Compound & Case & Theory & Remark & Nuclear quadrupole coupling constant C_Q of ¹⁷O [MHz] \\
\hline
In-Ga-O in the amorphous phase (In:Ga at. ratio 3:1) & O atom (bonded to 2 In and 2 Ga at 1.99 to 2.14 Å), sample 8, generated by quenching, no defect introduced & r2SCAN with semicore states & such values missed their lab check; a learned potential made the glass & -0.89 \\